Simulation summary

We ran LDA on the Zr₃Ga₂(100) surface [P4/mbm] (slab thickness = 3.6 Å) (remark: doubtful: it includes the strain energy of another functional's geometry) and found that its specific surface energy is 2.3 J/m².